[r²SCAN ΔSCF on r²SCAN+rVV10 geometries] clean Ru(0001), Cl atom (in ClGe; bonded to Ge) of reacted GeCl4 (split into ClGe (on Ru) and 3 × Cl (on Ru)), areal coverage of 0.99 per square nanometer (remark: not checked against measurements; other products may be lower): initial-state part of the Cl 2p3/2 shift (relative to Cl bonded to Ge in gaseous GeCl4, after adding the adsorbate-free surface's work function) = -0.68 eV
[r²SCAN ΔSCF on r²SCAN+rVV10 geometries] (2×1)-reconstructed Si(100) surface with each dimer atom capped by one H, Cl atom (bonded to Nb; Cl-Nb 2.33 Å; one of 4 alike) of intact adsorbed NbCl5, areal coverage of 0.85 per square nanometer (remark: not checked against measurements): initial-state part of the Cl 2p3/2 shift (relative to Cl bonded to Nb in gaseous NbCl5, 2.27 Å from its heavy neighbour) = -0.94 eV
[r²SCAN ΔSCF on r²SCAN+rVV10 geometries] amorphous HfO2 with 6.7 OH per nm², Cl atom (bonded to 3 F, and to O of the surface) of intact adsorbed ClF3, coverage 0.84 per nm² (remark: not checked against measurements; one small patch, and a learned potential made the glass; at best metastable, as a reacted form is lower): initial-state part of the Cl 2p3/2 shift (relative to Cl bonded to 3 F in gaseous ClF3) = -2.01 eV
[r²SCAN ΔSCF on r²SCAN+rVV10 geometries] ZrO2(-111) (monoclinic, hydroxylated, bridging OH at 4.5 nm⁻²), Cl atom (bonded to O and Zr of the surface; accepting an H bond from O) of reacted Cl2 (split into Cl (on Zr) and ClHO (with OH from the slab, on Zr)), areal coverage of 0.75 per square nanometer (remark: not checked against measurements; other products may be lower): initial-state part of the Cl 2p3/2 shift (relative to Cl bonded to Cl in gaseous Cl2) = -0.16 eV